DFT results

Formula & Symmetry & Case & Functional & Remark & Result \\
\hline
Co$_3$TaTi$_2$ & P4/mmm & Nb incorporated on the Ti sublattice, 1 in every 8 substituted & HSEsol & - & density of states within about 0.4 eV of the Fermi level 0.728 states/eV per atom \\
Sn3Ge7Si6 & Cm & Ga substituting for Ge (site 2 of 7), 1 in 14 & DFT-PBEsol & - & density of states within about 0.4 eV of the Fermi level 0.112 states/eV per atom \\
Zn$_2$Ag$_3$La & P6$_3$/mmc & - & DFT-HSE06 & - & density of states within about 0.4 eV of the Fermi level 0.422 states/eV per atom \\
Pd$_7$Ti & Fm$\bar{3}$m & - & DFT-PBEsol & - & density of states within about 0.4 eV of the Fermi level 1.031 states/eV per atom \\
Ni2Zr3Ge4 & C2/m & neutral Ge vacancy (3-fold site), 27-atom cell & r2SCAN+SOC & - & density of states within about 0.4 eV of the Fermi level 0.505 states/eV per atom \\
CoRhLaAs$_2$ & P4/nmm & Ga incorporated on the As sublattice (5-fold site), with 25% gallium & MS0 & - & density of states within about 0.4 eV of the Fermi level 0.454 states/eV per atom \\
Ag3SnSe3 & R-3 & - & DFT-r2SCAN & - & density of states within about 0.4 eV of the Fermi level 0.290 states/eV per atom \\
ZnIn5Te8 & C2 & neutral F interstitial, 28-atom cell & DFT-PBEsol & - & density of states within about 0.4 eV of the Fermi level 0.280 states/eV per atom \\
Ag$_2$Ca & Imma & - & DFT-HSE06 & - & density of states within about 0.4 eV of the Fermi level 0.350 states/eV per atom \\
TaNbW2 & F-43m & Zr substituting for Nb, 1 in 8 & DFT-HSE06 & - & density of states within about 0.4 eV of the Fermi level 0.636 states/eV per atom \\
Al$_4$SrBaGe$_4$ & Cmmm & - & DFT-r2SCAN & doubtful: it relaxed to a cell whose proportions differ from the given one's by over 8% & density of states within about 0.4 eV of the Fermi level 0.174 states/eV per atom \\
RuHf$_2$Ge$_2$ & P4/mbm & neutral missing Hf atom, 30 atoms/cell & rev-vdW-DF2 & - & density of states within about 0.4 eV of the Fermi level 0.484 states/eV per atom \\
PtTi$_6$Te$_2$ & P$\bar{6}$2m & neutral Pt-on-Te antisite, 27 atoms/cell & TM & - & density of states within about 0.4 eV of the Fermi level 0.958 states/eV per atom \\
CuCo & P3m1 & Ni incorporated on the Co sublattice (site 5 of 7), with 14.3% nickel & DFT (LDA) & - & density of states within about 0.4 eV of the Fermi level 0.877 states/eV per atom; spin polarisation near the Fermi level -47.49 %; net spin moment of the cell 9.322 μB; largest spin moment on one atom 1.512 μB \\
Au$_4$Ba$_3$ & R$\bar{3}$ & neutral missing Au atom (site 3 of 3), 28 atoms/cell & HISS & - & density of states within about 0.4 eV of the Fermi level 0.503 states/eV per atom \\
Mg4Zn3 & P6/mmm & - & HISS & - & density of states within about 0.4 eV of the Fermi level 0.273 states/eV per atom \\
TiAu8 & I4/mmm & neutral Au vacancy (next to 11 Au and 1 Ti), 27-atom cell & DFT-r2SCAN & - & density of states within about 0.4 eV of the Fermi level 0.649 states/eV per atom \\
RuNiCaGe$_2$ & I$\bar{4}$m2 & neutral N interstitial, 25 atoms/cell & DFT-PBEsol & - & density of states within about 0.4 eV of the Fermi level 0.436 states/eV per atom \\
NpYSb$_2$ & P4/mmm & - & DFT-r2SCAN & - & density of states within about 0.4 eV of the Fermi level 0.270 states/eV per atom; spin polarisation near the Fermi level 62.36 %; largest spin moment on one atom 3.760 μB; energy of mixing from NpSb and YSb in the Fm-3m structure -68.08 meV/atom \\
PtLaSb & P6$_3$mc & neutral interstitial La, 24 atoms/cell & optB88-vdW & - & density of states within about 0.4 eV of the Fermi level 0.449 states/eV per atom \\
Ta$_2$TiZr$_5$N$_2$ & I4/mmm & - & DFT-r2SCAN & - & density of states within about 0.4 eV of the Fermi level 0.668 states/eV per atom \\
Ca3Cu7Ga2 & C2/m & - & r2SCAN+rVV10 & - & density of states within about 0.4 eV of the Fermi level 0.444 states/eV per atom \\
Ga$_4$Cu$_3$Sr$_2$Ge & P$\bar{4}$m2 & - & SCAN+rVV10 & - & density of states within about 0.4 eV of the Fermi level 0.375 states/eV per atom \\
ZrYBa$_2$O$_6$ & C2/m & S incorporated on the O sublattice (5-fold site), 1 in every 18 substituted & AM05 & - & density of states within about 0.4 eV of the Fermi level 0.833 states/eV per atom \\